Calculated properties

## amorphous SiO2 with 4.1 F per nm², reacted MeCHO (inserted into a surface Si-O bond), coverage 0.69 per nm²
r²SCAN on r²SCAN+rVV10 geometries results
remark: one small patch, and a learned potential made the glass; the surface is metastable, as it has a lower form; other products may be lower
change in the vacuum energy level from the adsorbate-free to the adsorbate-covered surface: -0.27 eV

## amorphous Al₂O₃ with 7.2 F atoms/nm², intact adsorbed HF, adsorption density 0.90 nm⁻²
r²SCAN on r²SCAN+rVV10 geometries results
remark: one small patch, and a learned potential made the glass; the surface is metastable, as it has a lower form; at best metastable, as a reacted form is lower; a bond of the surface opens
change in the vacuum energy level from the adsorbate-free to the adsorbate-covered surface: 0.03 eV

## OH-terminated m-HfO₂(1̄11) (terminal OH: 2.3 nm⁻², bridging OH: 2.3 nm⁻²), adsorbed product of the step O-H* + O-Hf(NEtMe)3* → (O)2Hf(NEtMe)2* + HNEtMe (earlier: Hf(NEtMe)4 binds at O-H and loses NEtMe as HNEtMe), adsorption density 0.76 nm⁻²
r²SCAN on r²SCAN+rVV10 geometries results
remark: the product may have lower forms
change in the vacuum energy level from the adsorbate-free to the adsorbate-covered surface: -0.38 eV

## OH/H-terminated Si(100)-(2×1) (one of each per dimer, all OH on the same side of the dimer row), adsorbed product of the step O-H* + O-HfCl3* → (O)2HfCl2* + HCl (earlier: HfCl4 binds at O-H and loses Cl as HCl), adsorption density 0.85 nm⁻²
r²SCAN on r²SCAN+rVV10 geometries results
remark: the product may have lower forms
change in the vacuum energy level from the adsorbate-free to the adsorbate-covered surface: 0.57 eV

## NH₂/NH-terminated a-Si₃N₄ (4.3 NH₂ nm⁻², 4.3 NH nm⁻²), intact adsorbed O3, adsorption density 0.86 nm⁻²
r²SCAN on r²SCAN+rVV10 geometries results
remark: one small patch, and a learned potential made the glass; the surface is metastable, as it has a lower form; at best metastable, as a reacted form is lower
change in the vacuum energy level from the adsorbate-free to the adsorbate-covered surface: 0.46 eV

## hydroxylated (0001) slab of wurtzite ZnO (bridging OH: 5.6 nm⁻²), adsorbed product of the step O-H* + AlCl3 → O-AlCl2* + HCl, adsorption density 0.92 nm⁻²
r²SCAN on r²SCAN+rVV10 geometries results
remark: the slab has an unscreened polarization field; the product may have lower forms
change in the vacuum energy level from the adsorbate-free to the adsorbate-covered surface: 1.74 eV